First-principles data

Task: estimate the DFT-HSE06 result for a (110) film of W6Ag (about 8 Å thick ({521} on the underlying cubic axes), with Re for the outermost W).
Answer: calculated E_gap 0.00 eV

Q: What does HSE06+D3(BJ) give for tetragonal Fe2SSe in P4mm?
A: The calculated E_gap is 0.00 eV.